DFT results

rhombohedral BiFeO3, Mn_Fe, site fraction 1/6
functional: HSEsol
remark: doubtful
calculated largest energy gap near the Fermi level: 1.831 eV

FeSe, two-dimensional crystal
functional: DFT-PBEsol
remark: doubtful
work function: 4.40 eV

InGaS2 (R3m), two-dimensional crystal, thickness of 3 layers
functional: HSE06@PBE
calculated E_g: 1.91 eV

NaLaCd4P4 (P2/m)
functional: SevenNet-0 (machine-learned potential)
shear modulus (VRH average): 22.61 GPa
Hill Young's modulus E_H: 59.56 GPa

TaNbWSe4S2, sheet
functional: DFT (r2SCAN)
remark: doubtful
IP: 5.70 eV

hexagonal H2CdO2, Vac_H (q = 0), supercell size: 30 atoms
functional: r²SCAN+D3(BJ)
mean radial shift ⟨Δr⟩ of the defect's first neighbours (negative if inward): -0.022 Å
maximum host-atom displacement Δr_max: 0.200 Å

MnAs (Pnma)
functional: DFT-PBEsol
D(E) averaged from about 0.2 eV below to about 0.2 eV above E_F: 0.533 states/eV per atom
near-E_F spin polarization: -44.22 %
maximum atom-resolved spin moment: 1.668 μ_B
experiment: MnAs (NiAs type, P63/mmc): ordered moment 2.7 μB (powder, for Mn, 293 K, magnetic form factor extrapolated to zero scattering vector, neutron diffraction)

Nb5Se4 (I4/m), Vac_Nb (q = 0) (12-fold site), supercell size: 27 atoms
functional: DFT-PBEsol
mean radial shift ⟨Δr⟩ of the defect's first neighbours (negative if inward): -0.011 Å
maximum host-atom displacement Δr_max: 0.082 Å